Relaxed structures from a DFT study of Zn on Si's site near the interface of amorphous SiO2 on amorphous InGaZnO4

They can include metastable forms and reference structures, such as a clean host or a free molecule. Learned potentials proposed many of the starting structures, and made any amorphous part.

A periodic cell (Ga20In20O150Si34Zn21, charge -1, net moment 1 μB), relaxed in HSE06:
245
Lattice="11 0 0 0 11 0 0 0 26.3236" pbc="T T T"
O 6.872 4.557 0.039
O 4.739 10.33 0.029
Si 9.299 10.078 0.076
O 7.607 9.966 0.151
O 9.73 0.557 0.369
O 6.697 1.899 0.4
O 1.547 7.497 0.527
Zn 8.831 2.16 0.593
O 4.63 3.774 0.56
Zn 0.426 5.811 0.599
Ga 6.266 0.158 0.713
O 2.164 2.5 0.723
O 2.116 10.452 0.813
In 5.388 5.809 0.936
O 9.521 6.064 0.993
O 6.644 7.465 1.119
O 9.98 9.062 1.166
In 8.617 7.614 1.883
Ga 0.944 8.729 1.923
Zn 2.992 3.879 1.987
In 1.918 1.008 2.205
O 9.052 3.225 2.18
O 1.049 4.734 2.185
O 6.064 10.777 2.474
O 4.325 5.407 2.686
Zn 4.634 9.385 2.748
O 2.733 8.471 2.842
Ga 10.693 3.606 2.865
O 10.978 7.49 3.081
O 0.759 10.253 3.126
O 5.997 2.836 3.182
O 0.433 1.994 3.289
O 3.524 10.94 3.344
O 3.123 2.53 3.438
Zn 7.863 2.502 3.485
O 8.168 8.557 3.658
Ga 5.567 4.507 3.801
Zn 3.67 6.999 3.766
O 7.028 5.612 3.924
Zn 0.801 5.909 3.915
Zn 7.425 10.309 3.862
In 5.05 1.199 4.021
O 8.565 0.846 4.244
Ga 2.251 9.859 4.168
O 5.153 8.208 4.276
O 10.37 4.522 4.494
In 10.651 0.626 4.658
In 9.963 8.176 4.771
O 2.429 6.126 4.928
Zn 6.853 7.396 4.877
Ga 2.582 2.199 5.182
O 6.169 10.881 5.262
O 1.757 0.556 5.391
In 8.427 4.942 5.381
O 4.78 4.58 5.459
O 7.312 3.168 5.574
O 2.64 9.008 5.709
O 10.549 9.848 5.713
O 8.613 6.953 5.814
O 4.277 1.879 5.904
Zn 5.076 9.312 5.992
O 0.203 7.019 6.082
O 1.888 3.565 6.237
O 10.127 1.878 6.294
Ga 3.164 4.982 6.283
In 7.959 1.273 6.369
Zn 10.899 3.667 6.351
Ga 1.893 7.536 6.537
Ga 5.656 3.527 6.752
O 6.269 7.957 6.958
O 9.471 4.795 7.276
In 2.041 10.488 7.264
O 2.994 6.377 7.444
O 8.191 10.527 7.447
Ga 10.031 6.635 7.496
O 6.155 1.845 7.602
Zn 10.062 9.843 7.604
O 4.261 10.149 7.564
Ga 4.539 0.962 7.667
O 6.617 4.912 7.673
O 4.016 3.908 7.892
Ga 7.547 8.87 7.908
O 2.776 1.278 8.168
O 9.241 8.138 8.238
O 1.598 8.623 8.178
Zn 10.388 1.667 8.339
O 0.347 0.003 8.416
O 8.512 2.234 8.431
Zn 5.735 6.633 8.402
Ga 2.427 3.034 8.461
Ga 7.979 4.029 8.615
O 0.588 3.273 8.695
O 0.387 6.177 8.756
Ga 6.842 1.466 9.409
In 2.329 6.969 9.41
O 4.385 7.635 9.464
Ga 10.805 4.691 9.63
O 6.883 9.114 9.616
O 5.064 0.698 9.662
Zn 4.868 4.107 9.839
In 4.782 9.601 9.776
O 6.649 3.294 9.921
O 8.972 4.904 9.915
Zn 0.962 9.637 9.987
O 3.161 3.029 10.24
O 6.315 6.124 10.439
O 3.543 5.568 10.576
O 2.857 10.137 10.696
O 7.716 0.7 10.824
O 10.34 10.344 10.796
In 8.406 9.617 10.944
In 3.163 1.123 10.971
O 1.438 7.986 11.094
Ga 7.959 5.845 11.232
O 0.604 4.967 11.257
O 9.813 2.508 11.373
Ga 4.819 6.733 11.354
Zn 2.421 4.289 11.531
O 9.012 7.279 11.638
Ga 10.615 0.891 11.798
In 7.794 2.636 11.805
O 1.307 1.608 11.943
O 4.722 8.514 12.006
O 5.772 2.459 12.345
In 0.141 6.905 12.313
Zn 10.689 3.78 12.564
O 7.63 4.609 12.559
In 2.708 8.908 12.778
O 7.651 9.489 12.836
O 3.631 1.107 13.025
O 4.604 5.642 13.076
O 9.959 0.068 13.355
O 2.256 6.843 13.393
Si 5.139 1.5 13.523
O 2.479 4.152 13.46
Ga 5.787 9.116 13.533
O 10.433 5.417 13.586
Zn 8.477 7.806 13.618
O 10.447 8.417 13.593
O 5.93 0.088 13.662
Zn 7.918 0.197 13.699
O 1.387 10.182 13.748
In 6 4.191 13.861
Si 3.155 5.593 13.907
In 1.942 2.011 13.979
O 8.245 2.086 13.973
O 10.893 2.609 14.106
O 6.558 7.583 14.111
Si 10.84 9.889 14.092
O 4.073 9.209 14.527
O 5.09 2.52 14.745
Si 9.498 2.534 14.933
Si 9.882 5.46 15.113
O 8.892 6.69 15.249
O 9.166 4.034 15.447
O 3.511 5.612 15.489
O 10.319 10.023 15.642
O 6.655 4.83 15.72
Zn 7.027 6.747 15.794
O 2.135 2.085 15.953
O 0.159 5.581 16.101
Si 4.034 9.693 16.09
O 9.693 1.533 16.185
O 5.371 10.575 16.309
O 2.745 10.591 16.459
O 7.887 10.741 16.561
Si 9.491 10.992 16.631
Si 3.623 5.129 17.04
Si 2.489 1.062 17.111
O 4.503 3.792 17.076
O 4.083 8.5 17.159
Si 6.488 0.148 17.296
O 6.61 7.649 17.32
O 6.327 1.758 17.435
O 2.137 4.898 17.65
Si 0.623 5.466 17.618
Si 5 2.544 17.946
O 3.792 1.476 17.997
O 4.418 6.16 17.989
Si 5.182 7.594 17.959
O 9.99 10.748 18.138
O 1.291 0.997 18.194
O 0.602 6.958 18.265
O 10.622 4.524 18.488
O 6.353 10.541 18.794
Si 10.954 0.708 19.01
O 10.089 2.048 19.29
O 5.356 3.098 19.438
O 5.453 8.136 19.494
O 2.558 8.15 19.646
Si 10.345 3.561 19.749
Si 1.138 7.377 19.713
Si 5.738 9.656 19.985
O 0.322 0.005 20.408
O 3.101 3.979 20.462
O 0.111 8.369 20.478
O 4.243 10.062 20.505
O 1.348 6.03 20.573
O 0.634 3.522 20.712
Si 4.686 3.851 20.677
O 9.1 4.084 20.672
O 5.21 5.373 20.88
Si 3.276 8.839 20.931
Si 1.761 4.576 21.102
Si 0.552 9.7 21.307
O 6.663 9.819 21.296
O 3.97 7.658 21.819
O 2.086 9.521 21.789
O 4.96 3.019 22.034
Si 4.963 6.417 22.084
Si 8.804 3.956 22.253
O 6.428 6.971 22.433
O 7.536 3.006 22.525
O 1.904 4.733 22.699
O 10.714 9.857 22.656
O 8.845 8.038 22.837
Si 6.681 10.375 22.824
O 6.023 0.846 22.948
Si 6.097 2.444 23.011
O 10.133 3.438 23.009
O 8.499 5.407 22.96
Si 7.815 6.865 23.201
O 8.254 10.599 23.17
O 4.354 5.559 23.35
Si 9.372 9.472 23.406
Si 2.904 5.061 23.904
O 6.007 9.362 23.861
O 5.787 2.943 24.523
Si 10.54 3.466 24.577
O 2.351 6.341 24.748
O 0.706 2.382 24.839
O 2.946 3.693 24.786
O 7.555 6.893 24.812
O 9.687 9.393 24.981
O 2.948 0.923 25.104
O 2.819 9.087 25.084
O 10.863 4.956 25.172
O 9.11 3.2 25.331
Si 2.222 2.371 25.43
In 6.17 8.441 25.632
In 8.681 5.281 25.654
Si 2.743 7.581 25.716
Si 3.142 10.486 25.886
Si 5.939 3.23 26.103
O 4.294 7.284 26.196

A periodic cell (Ga20In20O150Si34Zn21, charge -2), relaxed in HSE06:
245
Lattice="11 0 0 0 11 0 0 0 26.3236" pbc="T T T"
Si 9.305 10.079 0.073
O 7.615 9.977 0.163
O 9.745 0.56 0.334
O 6.73 1.911 0.418
O 1.572 7.514 0.526
Zn 8.863 2.166 0.605
O 4.658 3.771 0.558
Zn 0.444 5.823 0.603
Ga 6.283 0.172 0.728
O 2.196 2.519 0.732
O 2.187 10.489 0.825
In 5.41 5.808 0.931
O 9.539 6.078 0.986
O 6.685 7.45 1.089
O 9.995 9.069 1.159
In 8.639 7.617 1.904
Zn 3.002 3.906 2.017
Ga 0.965 8.725 1.955
In 1.949 1.022 2.226
O 9.067 3.25 2.177
O 1.061 4.748 2.179
O 6.061 10.794 2.484
O 4.353 5.421 2.684
Zn 4.638 9.412 2.799
Ga 10.71 3.624 2.87
O 2.742 8.489 2.858
O 10.971 7.499 3.088
O 0.774 10.265 3.13
O 6.003 2.865 3.205
O 0.438 2.002 3.279
O 3.127 2.538 3.447
O 3.535 10.954 3.407
Zn 7.871 2.547 3.491
O 8.174 8.587 3.655
Ga 5.59 4.543 3.831
Zn 3.683 7.02 3.794
O 7.054 5.643 3.925
Zn 0.8 5.927 3.949
Zn 7.453 10.347 3.865
In 5.065 1.232 4.066
O 8.575 0.898 4.239
Ga 2.244 9.872 4.208
O 5.158 8.235 4.305
O 10.385 4.533 4.495
In 10.65 0.672 4.682
In 9.962 8.201 4.788
O 2.453 6.085 4.885
Zn 6.869 7.425 4.919
Ga 2.58 2.205 5.196
O 6.224 10.933 5.279
O 1.743 0.569 5.42
In 8.46 4.963 5.397
O 4.815 4.638 5.494
O 7.317 3.222 5.605
O 2.578 8.995 5.736
O 10.46 9.901 5.718
O 8.629 6.964 5.811
O 4.266 1.91 5.924
Zn 5.121 9.348 6.026
O 0.195 7.033 6.083
O 1.891 3.57 6.23
O 10.113 1.924 6.312
Ga 3.155 4.996 6.27
In 7.948 1.313 6.39
Zn 10.921 3.703 6.4
Ga 1.838 7.58 6.644
Ga 5.673 3.611 6.822
O 6.347 8.024 6.931
O 9.494 4.829 7.301
In 2.076 10.528 7.316
O 2.806 6.292 7.479
Ga 10.042 6.671 7.532
O 4.234 10.244 7.482
O 6.162 1.92 7.63
Zn 10.054 9.918 7.629
O 8.168 10.618 7.556
Ga 4.555 1.022 7.702
O 6.647 4.971 7.765
O 4.044 3.977 7.91
Ga 7.559 8.928 7.958
O 9.256 8.197 8.22
O 1.571 8.669 8.22
O 2.798 1.345 8.267
O 0.356 0.066 8.42
Zn 10.405 1.727 8.368
O 8.522 2.259 8.479
Ga 2.474 3.124 8.508
Zn 5.79 6.677 8.48
O 0.621 3.342 8.697
Ga 7.989 4.04 8.691
O 0.369 6.281 8.827
O 4.36 7.771 9.054
Ga 6.862 1.468 9.448
In 2.459 7.014 9.483
Ga 10.835 4.759 9.643
O 5.103 0.668 9.651
O 6.904 9.082 9.684
In 4.784 9.567 9.831
O 6.655 3.294 9.988
Zn 4.941 4.283 9.966
O 9 4.92 9.955
Zn 0.93 9.623 9.984
O 3.211 3.123 10.283
O 6.319 6.144 10.575
O 2.822 10.159 10.607
O 3.696 5.737 10.723
O 10.31 10.329 10.794
O 7.693 0.684 10.894
In 3.092 1.151 10.863
In 8.389 9.613 11.04
O 1.447 8.002 11.121
O 0.647 4.971 11.271
Ga 7.988 5.799 11.314
O 9.793 2.496 11.405
Zn 2.518 4.419 11.559
O 9.048 7.266 11.644
Ga 10.582 0.874 11.808
O 1.275 1.584 11.915
In 7.785 2.623 11.886
O 4.649 8.539 11.914
Ga 5.143 6.641 11.963
In 0.175 6.872 12.329
O 5.779 2.444 12.504
Zn 10.769 3.746 12.571
O 7.632 4.569 12.623
In 2.678 8.889 12.744
O 3.589 0.998 12.911
O 7.682 9.424 13.001
O 4.508 5.368 13.223
O 9.928 0.017 13.355
O 2.25 6.785 13.383
Ga 5.763 9.078 13.427
Si 5.051 1.377 13.523
O 2.312 4.087 13.48
O 6.337 7.287 13.476
O 10.431 5.39 13.596
Zn 8.498 7.721 13.558
O 10.49 8.379 13.626
O 5.904 10.997 13.584
O 1.385 10.184 13.737
Zn 7.887 0.154 13.873
In 1.946 1.928 13.966
Si 3.041 5.486 13.972
O 8.214 2.045 14.075
O 10.872 2.536 14.09
In 6.007 3.941 14.122
Si 10.842 9.867 14.096
O 4.112 9.1 14.505
O 4.867 2.241 14.835
Si 9.513 2.518 14.967
Si 9.818 5.46 15.097
O 8.753 6.652 15.14
O 9.201 4.012 15.481
Zn 6.821 6.519 15.517
O 3.281 5.585 15.551
O 10.337 10.018 15.656
O 6.277 4.81 15.819
O 2.01 2.032 15.962
Si 4.017 9.65 16.049
O 0.048 5.692 16.135
O 9.741 1.532 16.232
O 5.352 10.533 16.275
O 2.718 10.565 16.314
O 7.874 10.793 16.431
Si 9.488 10.989 16.622
O 6.425 7.81 16.796
Si 2.441 0.981 17.068
Si 3.563 5.13 17.072
Si 6.473 0.154 17.22
O 4.224 3.689 17.183
O 3.965 8.524 17.193
O 6.257 1.753 17.381
Si 0.538 5.526 17.639
O 2.073 5.048 17.751
Si 5.197 7.605 17.757
Si 4.901 2.468 17.936
O 4.49 6.151 17.909
O 3.75 1.33 17.977
O 1.263 0.826 18.175
O 9.896 10.716 18.156
O 0.43 6.995 18.335
O 10.575 4.517 18.484
O 6.449 10.546 18.724
Si 10.918 0.648 19.005
O 10.11 2.025 19.266
O 5.672 8.086 19.274
O 5.299 2.989 19.438
O 2.516 8.102 19.606
Si 10.342 3.538 19.735
Si 1.085 7.362 19.742
Si 5.826 9.59 19.856
O 4.303 9.955 20.318
O 0.266 10.985 20.432
O 3.103 3.982 20.492
O 1.317 6.017 20.595
O 0.115 8.361 20.564
O 0.636 3.505 20.696
Si 4.688 3.799 20.668
O 9.098 4.035 20.675
O 5.261 5.309 20.845
Si 3.3 8.808 20.833
Si 1.75 4.565 21.109
O 6.678 9.762 21.222
Si 0.593 9.704 21.337
O 4.03 7.63 21.695
O 2.163 9.557 21.716
O 4.969 2.987 22.038
Si 5 6.383 22.021
Si 8.817 3.934 22.259
O 6.462 6.938 22.385
O 7.548 2.99 22.549
O 1.886 4.723 22.71
O 10.814 9.83 22.728
Si 6.731 10.335 22.744
O 8.889 8.019 22.808
O 6.063 0.803 22.885
O 8.524 5.395 22.946
Si 6.11 2.401 23.004
O 10.15 3.424 23.015
O 8.314 10.577 23.052
Si 7.842 6.857 23.172
O 4.351 5.565 23.293
Si 9.412 9.453 23.385
O 6.096 9.326 23.811
Si 2.911 5.081 23.888
O 5.786 2.865 24.525
Si 10.567 3.481 24.582
O 2.379 6.376 24.724
O 0.74 2.406 24.847
O 2.971 3.728 24.793
O 7.577 6.897 24.78
O 9.647 9.382 24.972
O 2.979 0.953 25.097
O 2.841 9.113 25.084
O 10.886 4.979 25.159
O 9.144 3.215 25.345
Si 2.254 2.4 25.441
In 8.7 5.298 25.649
In 6.205 8.454 25.618
Si 2.767 7.603 25.714
Si 3.182 10.516 25.879
Si 5.957 3.221 26.092
O 4.319 7.297 26.186
O 6.878 4.564 26.301
O 4.789 10.35 26.299

A periodic cell (Ga20In20O150Si34Zn21, charge +2, net moment 2 μB), relaxed in HSE06:
245
Lattice="11 0 0 0 11 0 0 0 26.3236" pbc="T T T"
O 6.879 4.588 0.109
Si 9.296 10.119 0.067
O 4.694 10.361 0.108
O 7.603 10.006 0.164
O 9.739 0.594 0.355
O 6.685 1.937 0.411
Zn 8.835 2.193 0.539
Zn 0.454 5.855 0.546
O 1.563 7.533 0.535
O 4.616 3.827 0.58
Ga 6.252 0.195 0.709
O 2.147 2.535 0.724
O 2.059 10.458 0.838
In 5.389 5.861 0.941
O 9.56 6.099 1.018
O 6.671 7.501 1.112
O 9.997 9.118 1.166
In 8.642 7.655 1.875
Ga 0.937 8.817 1.873
Zn 3.019 3.911 1.961
O 9.103 3.274 2.125
In 1.925 1.06 2.201
O 1.09 4.793 2.165
O 6.068 10.846 2.489
O 4.343 5.472 2.711
Zn 4.63 9.454 2.679
Ga 10.73 3.664 2.824
O 2.75 8.527 2.826
O 0.002 7.588 3.101
O 6.02 2.899 3.205
O 0.744 10.303 3.18
O 0.488 2.076 3.322
O 3.526 0.004 3.36
Zn 7.886 2.565 3.393
O 3.165 2.589 3.454
Zn 3.692 7.064 3.744
O 8.174 8.592 3.654
Ga 5.585 4.569 3.804
Zn 0.842 5.989 3.819
Zn 7.476 10.371 3.802
O 7.043 5.679 3.935
In 5.07 1.258 4.026
Ga 2.277 9.881 4.136
O 8.574 0.938 4.193
O 5.157 8.299 4.264
O 10.402 4.606 4.457
In 10.653 0.671 4.622
Zn 6.877 7.467 4.823
In 9.976 8.258 4.78
O 2.426 6.205 4.945
Ga 2.57 2.225 5.166
In 8.464 4.99 5.346
O 6.272 10.971 5.277
O 1.72 0.605 5.445
O 4.813 4.621 5.483
O 7.35 3.241 5.601
O 2.598 9.083 5.713
O 8.648 6.987 5.849
O 10.129 10.011 5.765
O 4.246 1.876 5.935
Zn 5.14 9.42 5.93
O 0.221 7.166 6.133
O 10.154 1.947 6.247
Zn 10.919 3.738 6.24
Ga 3.176 5.003 6.238
In 7.966 1.276 6.302
O 1.915 3.603 6.26
Ga 1.959 7.558 6.488
Ga 5.72 3.556 6.744
O 6.255 8.031 6.934
O 9.505 4.823 7.292
In 2.079 10.551 7.271
O 3.154 6.438 7.408
Ga 9.985 6.712 7.46
O 4.274 10.194 7.522
O 6.212 1.897 7.566
Ga 4.605 1.012 7.684
Zn 9.925 9.981 7.687
O 6.595 4.919 7.768
O 7.931 10.705 7.848
O 4.076 3.954 7.946
Zn 5.416 6.583 8.03
Ga 7.482 8.864 8.015
Zn 10.529 1.761 8.225
O 1.692 8.664 8.205
O 9.208 8.222 8.261
O 0.359 0.025 8.419
O 2.846 1.301 8.357
O 8.642 2.205 8.392
Ga 2.512 3.108 8.511
Ga 8.033 3.979 8.59
O 0.681 3.317 8.77
O 0.358 6.253 8.76
Ga 7.129 1.183 9.255
In 2.286 6.996 9.369
O 4.438 7.586 9.449
O 5.219 0.633 9.607
Ga 10.805 4.742 9.595
In 4.782 9.591 9.641
O 6.826 8.913 9.749
Zn 5.119 3.976 9.839
O 6.849 3.077 9.897
O 8.964 4.922 9.924
Zn 0.913 9.598 9.894
O 3.297 3.106 10.315
O 6.103 5.7 10.645
O 3.246 5.787 10.743
O 2.912 10.106 10.694
O 10.25 10.149 10.743
In 3.162 1.125 10.819
O 7.776 0.491 10.922
O 1.386 8.039 11.118
In 8.348 9.381 11.056
Ga 7.865 5.724 11.216
Ga 4.73 6.757 11.227
O 0.568 4.912 11.275
O 9.776 2.417 11.366
Ga 10.488 0.747 11.628
Zn 2.453 4.275 11.597
O 8.715 7.277 11.718
O 1.234 1.355 11.839
In 7.759 2.495 11.767
O 4.733 8.506 12.025
O 5.652 2.53 12.176
In 0.391 6.763 12.383
Zn 10.71 3.669 12.514
O 7.677 4.526 12.636
In 2.669 8.958 12.625
O 3.609 1.094 12.955
O 4.596 5.817 13.172
O 7.468 9.168 13.315
O 9.896 10.902 13.274
O 5.976 0.222 13.43
Si 5.087 1.588 13.404
Ga 5.631 9.399 13.389
In 5.848 4.212 13.526
O 2.465 4.288 13.501
O 10.354 5.386 13.549
O 2.246 6.983 13.502
O 10.53 8.307 13.582
Zn 8.673 7.662 13.656
Zn 7.936 0.085 13.807
O 1.373 10.187 13.812
In 1.741 1.444 13.913
O 8.258 1.978 13.975
Si 3.127 5.685 13.977
O 10.91 2.557 14.092
Si 10.813 9.806 14.081
O 5.206 2.614 14.634
O 4.21 9.205 14.556
Si 9.503 2.462 14.905
O 6.223 6.958 14.951
Si 9.947 5.327 15.094
O 8.955 6.624 15.327
O 9.144 3.967 15.436
O 6.256 5.843 15.366
O 3.451 5.715 15.571
O 10.255 9.929 15.613
O 2.255 1.584 15.816
O 0.18 5.503 16.096
Si 4.338 9.609 16.148
O 9.773 1.48 16.157
O 5.472 10.762 16.188
O 7.928 10.743 16.594
Si 9.538 10.964 16.644
O 3.002 10.23 16.794
O 4.971 8.364 16.947
Zn 8.24 6.81 16.974
Si 2.622 0.803 17.146
O 4.564 3.867 17.064
Si 3.587 5.144 17.089
Si 6.533 0.264 17.292
O 6.402 1.87 17.43
Si 0.628 5.405 17.639
O 2.113 4.786 17.667
O 3.876 1.475 17.931
Si 5.029 2.599 17.95
O 6.81 6.615 17.925
O 4.229 6.232 18.098
Si 5.402 7.343 18.142
O 10.072 10.682 18.12
O 1.404 0.832 18.2
O 0.579 6.929 18.214
O 10.545 4.529 18.464
O 6.332 10.581 18.739
Si 0.036 0.656 19.004
O 10.191 2.022 19.171
O 5.341 3.122 19.445
O 5.623 8.174 19.509
O 2.545 8.161 19.567
Si 10.346 3.518 19.729
Si 1.13 7.38 19.673
Si 5.742 9.727 19.981
O 0.312 0.006 20.434
O 0.097 8.376 20.42
O 4.209 10.05 20.393
O 3.107 4.008 20.48
O 1.338 6.027 20.512
O 9.075 3.981 20.624
O 0.644 3.529 20.667
Si 4.689 3.87 20.705
O 5.238 5.388 20.869
Si 3.254 8.835 20.874
Si 1.753 4.591 21.102
Si 0.539 9.68 21.309
O 6.625 9.951 21.294
O 3.973 7.66 21.73
O 2.079 9.493 21.754
O 4.96 3.032 22.05
Si 4.959 6.432 22.075
Si 8.793 3.957 22.223
O 6.399 7.017 22.449
O 7.531 3.018 22.537
O 1.862 4.777 22.694
O 10.719 9.822 22.661
O 8.492 5.442 22.825
O 8.814 8.069 22.816
Si 6.682 10.436 22.854
O 6.011 0.89 23.04
O 10.137 3.476 22.977
Si 6.094 2.488 23.052
Si 7.812 6.869 23.17
O 8.266 10.636 23.153
O 4.319 5.58 23.318
Si 9.357 9.484 23.404
Si 2.879 5.083 23.899
O 6.018 9.396 23.87
O 5.785 3.034 24.546
Si 10.526 3.505 24.55
O 0.681 2.415 24.837
O 2.928 3.71 24.772
O 2.35 6.36 24.762
O 7.572 6.869 24.788
O 9.656 9.403 24.981
O 2.914 0.938 25.132
O 2.812 9.117 25.093
O 10.849 4.991 25.157
O 9.084 3.246 25.288
Si 2.195 2.396 25.426
In 6.21 8.447 25.616
In 8.684 5.306 25.701
Si 2.753 7.608 25.716
Si 3.111 10.506 25.912
Si 5.933 3.279 26.131
O 4.31 7.32 26.186

A periodic cell (Ga20In20O150Si34Zn21, charge +3, net moment 1 μB), relaxed in HSE06:
245
Lattice="11 0 0 0 11 0 0 0 26.3236" pbc="T T T"
O 6.868 4.586 0.117
Si 9.272 10.128 0.058
O 7.579 10.01 0.174
O 4.619 10.371 0.215
O 9.722 0.596 0.374
O 6.67 1.94 0.41
Zn 8.819 2.198 0.505
Zn 0.45 5.853 0.517
O 1.549 7.528 0.532
O 4.602 3.826 0.586
Ga 6.224 0.201 0.698
O 2.107 2.539 0.739
In 5.379 5.861 0.934
O 1.971 10.453 0.852
O 9.561 6.09 1.026
O 6.679 7.49 1.102
O 9.986 9.123 1.151
Ga 0.895 8.847 1.827
Zn 3.011 3.913 1.95
In 8.646 7.653 1.875
O 9.113 3.277 2.101
In 1.873 1.073 2.216
O 1.082 4.806 2.167
O 6.046 10.897 2.495
Zn 4.59 9.499 2.606
O 4.333 5.483 2.712
Ga 10.721 3.686 2.826
O 2.725 8.538 2.791
O 10.969 7.629 3.099
O 6.016 2.922 3.229
O 0.701 10.318 3.221
Zn 7.875 2.579 3.335
O 3.473 0.018 3.371
O 0.475 2.109 3.389
O 3.155 2.602 3.461
O 8.162 8.627 3.637
Zn 3.696 7.092 3.702
Ga 5.572 4.592 3.814
Zn 0.823 6.032 3.774
Zn 7.46 10.4 3.768
O 7.022 5.71 3.936
In 5.027 1.281 4.004
Ga 2.255 9.839 4.103
O 8.565 0.984 4.203
O 5.138 8.347 4.231
O 10.387 4.628 4.463
In 10.628 0.687 4.656
Zn 6.862 7.512 4.801
In 9.956 8.316 4.78
O 2.4 6.27 4.91
Ga 2.538 2.244 5.17
In 8.448 5.024 5.327
O 6.258 10.993 5.264
O 1.632 0.675 5.518
O 4.797 4.638 5.496
O 7.333 3.276 5.651
O 2.577 9.123 5.715
O 8.639 7.024 5.837
O 9.996 10.075 5.799
O 4.216 1.871 5.931
Zn 5.109 9.436 5.911
O 0.21 7.251 6.141
O 1.913 3.652 6.244
Ga 3.138 5.056 6.153
In 7.848 1.245 6.253
Zn 10.927 3.814 6.256
O 10.089 2.022 6.371
Ga 1.954 7.594 6.509
Ga 5.716 3.587 6.775
O 6.239 8.067 6.923
O 9.51 4.895 7.277
In 2.079 10.569 7.286
O 3.138 6.425 7.393
Ga 9.975 6.778 7.454
O 4.266 10.206 7.523
O 6.205 1.885 7.58
Ga 4.573 1.029 7.664
Zn 9.894 10.034 7.734
O 6.613 4.967 7.769
O 7.877 10.776 7.907
O 4.169 3.933 8.01
Zn 5.4 6.587 7.998
Ga 7.448 8.892 8.03
O 8.798 2.337 8.241
O 1.725 8.677 8.222
Zn 10.695 1.794 8.306
O 9.179 8.271 8.261
O 0.365 0.023 8.45
O 2.83 1.33 8.371
Ga 8.094 4.091 8.52
Ga 2.585 3.153 8.565
O 0.747 3.39 8.778
O 0.353 6.307 8.758
Ga 7.012 1.056 9.284
In 2.296 6.996 9.385
O 4.458 7.541 9.447
O 5.164 0.617 9.621
Ga 10.837 4.799 9.612
In 4.748 9.556 9.655
O 7.02 2.972 9.805
O 6.806 8.944 9.758
Zn 5.223 3.886 9.873
O 8.989 4.953 9.915
Zn 0.917 9.567 9.934
O 3.349 3.098 10.355
O 6.098 5.597 10.676
O 2.912 10.084 10.702
O 10.24 10.122 10.742
In 3.149 1.108 10.824
O 3.215 5.804 10.784
O 7.768 0.454 10.902
O 1.406 8.024 11.149
In 8.334 9.36 11.103
Ga 7.873 5.696 11.23
Ga 4.742 6.71 11.239
O 9.815 2.371 11.319
O 0.593 4.901 11.288
Zn 2.486 4.259 11.627
Ga 10.51 0.701 11.656
O 8.629 7.279 11.74
O 1.25 1.322 11.846
In 7.812 2.426 11.774
O 4.763 8.482 12.012
O 5.694 2.521 12.117
In 0.475 6.728 12.445
Zn 10.708 3.647 12.492
O 7.737 4.465 12.615
In 2.705 8.944 12.655
O 3.631 1.1 12.937
O 4.633 5.794 13.174
O 9.896 10.869 13.286
O 6 0.21 13.396
Si 5.121 1.58 13.358
O 7.489 9.16 13.371
Ga 5.653 9.381 13.386
In 5.904 4.199 13.51
O 2.487 4.286 13.523
O 10.361 5.368 13.543
O 2.3 6.977 13.54
O 10.549 8.281 13.576
Zn 8.691 7.637 13.681
O 1.386 10.171 13.813
In 1.767 1.427 13.925
Zn 7.93 0.047 13.97
O 8.287 1.945 13.972
Si 3.173 5.667 14.003
O 10.93 2.537 14.062
Si 10.828 9.78 14.085
O 4.221 9.19 14.539
O 5.255 2.6 14.589
Si 9.536 2.441 14.898
O 6.265 6.906 14.981
Si 9.973 5.305 15.097
O 8.992 6.603 15.345
O 9.17 3.942 15.428
O 6.314 5.781 15.368
O 3.502 5.7 15.588
O 10.273 9.895 15.619
O 2.273 1.571 15.825
O 9.827 1.456 16.14
O 0.221 5.471 16.079
Si 4.346 9.582 16.141
O 5.484 10.733 16.172
O 7.938 10.764 16.515
Si 9.559 10.948 16.634
O 3.008 10.204 16.777
O 4.975 8.338 16.941
Zn 8.317 6.807 17.015
O 4.561 3.825 17.066
Si 3.614 5.122 17.107
Si 2.626 0.771 17.151
Si 6.545 0.245 17.274
O 6.4 1.845 17.432
Si 0.643 5.391 17.634
O 2.133 4.79 17.68
O 3.878 1.434 17.947
O 6.842 6.606 17.899
Si 5.026 2.566 17.964
O 4.273 6.199 18.113
Si 5.434 7.322 18.136
O 10.043 10.666 18.123
O 1.394 0.779 18.187
O 0.558 6.917 18.204
O 10.552 4.513 18.445
O 6.38 10.54 18.715
Si 0.026 0.636 19
O 10.195 2.011 19.147
O 5.335 3.1 19.455
O 2.534 8.139 19.544
O 5.659 8.15 19.503
Si 10.348 3.504 19.712
Si 1.115 7.369 19.664
Si 5.757 9.707 19.963
O 4.212 10.027 20.335
O 0.289 0.001 20.438
O 0.091 8.374 20.412
O 3.106 4.024 20.477
O 1.314 6.02 20.51
O 9.071 3.962 20.6
O 0.643 3.515 20.656
Si 4.684 3.865 20.707
Si 3.253 8.825 20.84
O 5.255 5.375 20.877
Si 1.742 4.586 21.097
Si 0.539 9.673 21.303
O 6.604 9.95 21.297
O 3.969 7.653 21.705
O 2.087 9.496 21.724
O 4.937 3.027 22.056
Si 4.952 6.428 22.068
Si 8.783 3.955 22.196
O 7.515 3.027 22.526
O 6.381 7.029 22.467
O 1.847 4.765 22.693
O 10.732 9.805 22.668
O 8.487 5.447 22.781
O 8.803 8.074 22.805
Si 6.677 10.444 22.852
O 6.009 0.897 23.047
Si 6.083 2.494 23.048
O 10.125 3.476 22.959
Si 7.811 6.864 23.148
O 8.265 10.64 23.13
O 4.302 5.58 23.313
Si 9.353 9.487 23.388
Si 2.865 5.077 23.895
O 6.012 9.426 23.897
O 5.774 3.043 24.544
Si 10.508 3.507 24.53
O 0.656 2.415 24.841
O 2.906 3.71 24.785
O 2.341 6.354 24.766
O 7.584 6.856 24.773
O 9.625 9.414 24.974
O 10.831 4.991 25.146
O 2.791 9.122 25.114
O 2.882 0.935 25.167
O 9.062 3.251 25.266
Si 2.166 2.4 25.435
In 6.24 8.413 25.594
In 8.675 5.304 25.705
Si 2.745 7.603 25.716
Si 3.06 10.504 25.945
Si 5.918 3.282 26.127
O 4.306 7.324 26.186
